Computed values

When a C atom (bonded to H, 2 C and Zr; one of 5 alike) of gaseous (cyclopentadienyl)tris(dimethylamido)zirconium (ZrCp(NMe2)3) (single molecule in vacuum) is calculated with r²SCAN+rVV10, the C-H bond distance is 1.08 Å, the carbon–carbon bond length is 1.41 Å and the C-Zr bond distance is 2.57 Å.
We ran r2SCAN on oxygen vacancy in amorphous indium–gallium–zinc oxide (In:Ga:Zn atomic ratio 3:2:1) (remark: a learned potential made the glass; not checked against measurements) and found that its standard deviation over sites of the lowest single-hop vacancy migration barrier, charge +2 is 0.37 eV.
When B3-type GaN with Dy at 25% cation-site occupancy (fully relaxed, single Ga₃₆Dy₁₂N₄₈ SQS) is calculated with PBEsol (remark: not checked against measurements), the relative energy with respect to the wurtzite phase is 67.6 meV per formula unit.
We ran r2SCAN on Cl on O's site in amorphous In-Zn oxide (In:Zn = 2:1) (at an O site originally bonded to Zn at 2.07 Å, Zn at 2.10 Å, In at 2.17 Å, In at 2.32 Å, Fermi level at the conduction band minimum, against ½Cl2 and ½O2) (remark: a learned potential made the glass; not checked against measurements; one site in one model; in a larger cell the conduction band may take its electrons; includes a lasting rearrangement of the glass) and found that its formation energy of the defect in the -1 charge state is 3.90 eV.